Computed values

compound & symmetry & functional & formation energy from the elements [eV per atom] \\
\hline
Zr2CBr2 & P-3m1 & DFT (r2SCAN) & -1.4 \\
K2MoF5 & Pnma & r²SCAN+rVV10 & -2.9 \\
SrCaAl₂Si₂N₆ & P1 & HSE06+D3 & -1.5 \\
HfVGa & Imma & r²SCAN+rVV10 & -0.4 \\